[r²SCAN] coincidence interface of Al-terminated θ-CuAl2(001) with O-terminated α-quartz SiO2(0001), periodic interface cell with 3:5 surface cells, 15° between the lattices, SiO2 strain 3.5% × -0.4% (remark: not checked against measurements; an idealized interface; the partner is strained, as a thick film wouldn't be; a lower structure may exist; the partner has distorted; the bare oxygen-rich face may have a lower form): cleavage energy within the CuAl2, with the interfacial CuAl2 layer remaining attached = 2.42 J/m2